Computed values

MACE-MPA-0 (machine-learned potential) predicts that Fe3Co4Mn3 [P3m1] has a bulk elastic modulus of 147 GPa.
r2SCAN gives SrAgAs [I41md] a bulk elastic modulus of 56 GPa.